DFT results

1. Hf₆IrGa₂ (#189), at 8 gigapascals: rMS-RPBEl density of states within about 0.2 eV of the Fermi level 0.946 states/eV per atom
2. Na₂MgBr₂Cl₂ (#139): HSE06 formation energy -1.77 eV/atom